Simulation summary

- Ta4N3 in I4/mmm, interstitial F, under 1 bar of F2, if no compound forms: r²SCAN+rVV10 on rescaled r²SCAN geometries (remark: not checked against measurements) log10 of the fluorine solubility (atoms per host atom) at 100 °C -4.0, log10 of the fluorine solubility (atoms per host atom) at 400 °C -4.0, log10 of the fluorine solubility (atoms per host atom) at 800 °C -4.0
- vanadium carbide (VC) in Fm-3m, #225, interstitial F atom, F takes a site of C and pushes that atom out, under 1 bar of F2, if no compound forms: PBEsol on rescaled r²SCAN geometries (remark: not checked against measurements; run without spin, though r2SCAN would give the crystal moments) log10 of the fluorine solubility (atoms per host atom) at 100 °C -6.4, log10 of the fluorine solubility (atoms per host atom) at 400 °C -5.1, log10 of the fluorine solubility (atoms per host atom) at 800 °C -4.5